First-principles data

| Crystal | Case | Theory | Remark | Molecular adsorption energy (negative if bound) [eV] |
|---|---|---|---|---|
| TiN(111), with a full layer of O in the places of the next N, and H on one O in three, carrying the product of O-H* + Ru(acac)2(CO)2 → O-Ru(acac)(CO)2* + Hacac | H2 adsorbed, 1.62 nm² cell | RPBE//r2SCAN+rVV10 | not checked against measurements; the precursor's own reaction is doubtful | 0.07 |
| (110)-oriented W with a (2×1) superstructure of O in threefold hollows (one O per two surface W atoms) | MoO2Cl2 adsorbed on a full inhibitor layer of aniline (bound by aniline → C6H6N* + ½ H2; 3.5 per nm²), less one molecule per cell,, A = 1.70 nm² per cell | r2SCAN+rVV10 | not checked against measurements | -2.70 |